First-principles data

[PBEsol] BiCuSeO (space group P4/nmm): mean atomic volume = 16.9 Å³ per atom
[LDA] LaHfP2 (space group R-3m): density of states within about 0.2 eV of the Fermi energy = 0.368 states/eV per atom, mean Fermi speed = 6.455 10⁵ m/s
[HSE06] SrEuCu2As2 (space group P-3m1), in the unit cell of SrCaCu2As2: maximum site-projected spin moment = 6.960 Bohr magnetons
[PET-MAD-S 1.6 (machine-learned potential)] Pd3S2 (space group R32): mean atomic volume = 17.4 Å³ per atom
[PBEsol] Y2ScInN4 (space group Cmmm), +1.2% biaxial strain in the (001) plane (remark: without LO-TO splitting): top zone-centre optical mode = 603 cm^-1
[r2SCAN] Sr3InO (space group Pm-3m), +2% biaxial strain in the (001) plane, other dimensions held: mean nearest-neighbour (NN) spacing = 2.844 Å, shortest Sr–X distance (X in the first shell) = 2.601 Å, maximum first-shell Sr–neighbour separation r_max = 2.653 Å
[r2SCAN+rVV10] Hf3TiSe5Te3 (space group P3m1), pressurized to 8 GPa: lattice parameter a = 3.634 Å, c-axis lattice parameter = 23.67 Å, mass per unit volume = 8.345 g/cm3, mean nearest-neighbour (NN) spacing = 2.657 Å, shortest Hf–X distance (X in the first shell) = 2.620 Å, maximum first-shell Hf–neighbour separation r_max = 2.797 Å
[AM05] Sc2Ni4BCSi2 (space group Amm2): calculated electronic band gap = 0.00 eV